{"compound": "K2Ca9Ni6Ru18P24", "space_group": "#35", "system": "element: P", "method": "r2SCAN, initial state alone", "site-averaged P 2p3/2 BE (initial-state approximation) [eV]": 128.93, "range of initial-state P 2p3/2 binding energies across sites [eV]": 0.86}